Computed values

Q: What does DD-RSH-CAM give for Co on Hf's site in HfZrO4 (space group Cmmm)?
A: The distance between Co and its nearest neighbor O in the +3 charge state is 1.79 angstrom, the Co off-site displacement, q = +3 is 0.55 angstrom, the distance between Co and its nearest neighbor O in the +1 charge state is 1.97 angstrom, the Co off-site displacement, q = +1 is 0.00 angstrom, the distance between Co and its nearest neighbor O in the 0 charge state is 1.99 angstrom and the Co off-site displacement, q = 0 is 0.11 angstrom.

Task: estimate the HSE06 result for the Co_i defect in rhombohedral barium metatitanate.
Answer: distance between Co and its nearest neighbor O in the +5 charge state 1.76 angstrom, distance between Co and its nearest neighbor O in the +3 charge state 1.81 angstrom, distance between Co and its nearest neighbor O in the +2 charge state 1.85 angstrom, distance between Co and its nearest neighbor O in the +1 charge state 1.93 angstrom, distance between Co and its nearest neighbor O in the 0 charge state 1.95 angstrom and distance between Co and its nearest neighbor O in the -1 charge state 1.95 angstrom

Task: estimate the DD-RSH-CAM result for the Co_i defect in B-diniobium pentoxide (space group C2/c, no. 15).
Answer: distance between Co and its nearest neighbor O in the +7 charge state 1.92 angstrom, distance between Co and its nearest neighbor O in the +3 charge state 1.88 angstrom, distance between Co and its nearest neighbor O in the +2 charge state 1.98 angstrom and distance between Co and its nearest neighbor O in the +1 charge state 1.97 angstrom